First-principles data

gallium arsenide (space group F-43m, #216), coherent (111) twin boundary, a rotation twin, repeated every 36 Å by r²SCAN (remark: not checked against measurements) => calculated band gap of the unfaulted crystal 0.958 eV
indium phosphide (space group F-43m, #216), intrinsic stacking fault (ISF) on (111), under 2% tensile biaxial strain in the plane, repeated every 47 Å by HSE06 on r2SCAN geometries (remark: not checked against measurements) => calculated band gap of the unfaulted crystal 1.043 eV
InSb (space group F-43m), antiphase boundary on (110), after sliding sideways from the ideal structure, under 3% tensile strain along the plane's normal, counting the work against that constant stress, repeated every 31 Å by HSE06 on r2SCAN geometries (remark: not checked against measurements; the cell has little or no gap) => calculated band gap of the unfaulted crystal 0.054 eV
zinc telluride (space group F-43m, #216), intrinsic stacking fault (ISF) on (111), under 3% compressive strain along the plane's normal, counting the work against that constant stress, repeated every 48 Å by HSE06 on r2SCAN geometries (remark: not checked against measurements) => calculated band gap of the unfaulted crystal 2.245 eV
silicon carbide (space group P63mc, #186), double-layer Shockley stacking fault (5,1) on the (0001) basal plane, 6H polytype, Zhdanov numbers counted towards the Si face, repeated every 45 Å by TASK on r2SCAN geometries (remark: not checked against measurements) => calculated band gap of the unfaulted crystal 2.718 eV
zinc selenide (space group F-43m, #216), coherent (111) twin boundary, a rotation twin, under 2% compressive biaxial strain in the plane, repeated every 36 Å by HSE06 on r2SCAN geometries (remark: not checked against measurements) => calculated band gap of the unfaulted crystal 2.447 eV
Ge (space group Fd-3m), coherent twin boundary on (111), under 3% tensile strain along the plane's normal, counting the work against that constant stress, repeated every 34 Å by TASK on r2SCAN geometries (remark: not checked against measurements) => calculated band gap of the unfaulted crystal 0.365 eV
cadmium selenide (space group P63mc, #186), (10-10) inversion domain boundary with the IDB* structure, after sliding sideways from the ideal structure, repeated every 30 Å by r²SCAN (remark: not checked against measurements) => calculated band gap of the unfaulted crystal 1.111 eV
CdTe (space group F-43m), coherent twin boundary on (111), a rotation twin, repeated every 34 Å by HSE06 on r2SCAN geometries (remark: not checked against measurements) => calculated band gap of the unfaulted crystal 1.512 eV
cadmium sulphide (space group P63mc, #186), (10-10) inversion domain boundary with the IDB* structure, under 3% compressive strain along the plane's normal, counting the work against that constant stress, repeated every 28 Å by HSE06 on r2SCAN geometries (remark: not checked against measurements) => calculated band gap of the unfaulted crystal 2.188 eV
ZnS (space group P63mc), inversion domain boundary of the type IDB* on (11-20), after sliding sideways from the ideal structure, repeated every 30 Å by HSE06 on r2SCAN geometries (remark: not checked against measurements) => calculated band gap of the unfaulted crystal 3.443 eV
boron arsenide (space group F-43m, #216), coherent (111) twin boundary, a rotation twin, under 2% tensile biaxial strain in the plane, repeated every 36 Å by TASK on r2SCAN geometries (remark: not checked against measurements) => calculated band gap of the unfaulted crystal 1.517 eV